With rVV10, we obtain for C12H4N2O2 (space group P-1) a calculated smallest direct gap of 0.154 eV. With HSE06, we obtain for Ga4CdSb4Se (space group Cm) a calculated smallest direct gap of 0.721 eV and a hole mass (harmonic mean over directions) of 0.102 m_e. Calculations on Pb2MgS2Se (space group I4mm) with M06-2X yield a calculated smallest direct gap of 3.800 eV. With evGW0@r²SCAN, we obtain for Mo4ZrHfO16 (space group C2) a calculated smallest direct gap of 4.957 eV and a median energy of the optical transitions of 8.948 eV. With evGW0@r²SCAN, we obtain for AlIn4CuTe8 (space group P-42m) a calculated smallest direct gap of 0.885 eV. Calculations on PbGe4SiN8 (space group I-4) (+1.6% uniaxial strain along [001], other dimensions held) with HSE06 yield a calculated smallest direct gap of 2.644 eV, an energy relative to the unstrained cell of 2.395 meV/atom and a uniaxial stress, positive in tension of 4.399 GPa. With r2SCAN, we obtain for Ga2SiO5 (space group Pnma) a calculated smallest direct gap of 4.235 eV. Calculations on Ag2Ba2S2Se (space group C2/m) with M08-SO yield a calculated smallest direct gap of 3.780 eV. With CAM-B3LYP, we obtain for YbRbSe2 (space group R-3m) ((0001) biaxial strain, ε = +1%) (remark: 4f levels left out) a calculated smallest direct gap of 6.358 eV. With PBEsol0, we obtain for C3H6CrN2O6 (space group P21/m) a calculated smallest direct gap of 3.637 eV. Calculations on HfTi3O8 (space group P422) (on the lattice of HfZr3O8) with HSE06 yield a calculated smallest direct gap of 3.311 eV and a median energy of the optical transitions of 7.408 eV. Calculations on W3Se3S2Te (space group Cm) ([100], [010] shear strain component = +6.75%) with LDA yield a calculated smallest direct gap of 1.220 eV. Calculations on vanadyl phosphate (VPO5) (space group C2/c) with LDA+U yield a calculated smallest direct gap of 1.424 eV. With rVV10, we obtain for C6H3F3 (space group C2/c) (at 1.5 GPa) a calculated smallest direct gap of 4.250 eV. Calculations on TiPb2O4 (space group I4/mmm) (at 3 GPa) with TM yield a calculated smallest direct gap of 1.508 eV. In the lab, AgInSe2 (chalcopyrite, I-42d) shows a band gap of 1.25 eV. Calculations on silver indium selenide (AgInSe2) (space group P4_2/m) with DD-r²SCANH yield a calculated smallest direct gap of 4.338 eV. Calculations on Cd2Ge3O8 (space group C2/m) with PBEsol yield a calculated smallest direct gap of 1.719 eV. With WC, we obtain for Bi4Sc2Ba3 (space group C2/m) ((100) biaxial strain, ε = +0.75%) a calculated smallest direct gap of 0.513 eV. Calculations on GeI3 (space group R-3) (lattice parameters set to GeBr3 values) with r²SCAN+D3(BJ) yield a calculated smallest direct gap of 1.937 eV. With HSE06, we obtain for SnHfS2Se2 (space group C2/m) (remark: doubtful) a calculated smallest direct gap of 0.814 eV. With HSE06, we obtain for Ga2CaSr2P4 (space group P1) (+1.5% axial strain along [100] at fixed cross-section) a calculated smallest direct gap of 1.918 eV. Calculations on Cd3Hg2S5 (space group Imm2) with HSE12 yield a calculated smallest direct gap of 1.597 eV. Calculations on Mg8TiSi3S16 (space group Pm) with GW (G0W0 from r²SCAN) yield a calculated smallest direct gap of 4.197 eV. Calculations on C10H14O4Pt (space group P-1) with CAM-B3LYP yield a calculated smallest direct gap of 6.743 eV.